{"compound": "Tl2Ge2O7 (001) surface", "space_group": "Imma, orthorhombic", "method": "r2SCAN meta-GGA", "ionization energy [eV]": 6.94}
{"compound": "SrBeSiO4 (112) surface", "space_group": "P4122, tetragonal", "method": "r2SCAN meta-GGA", "ionization energy [eV]": 6.40}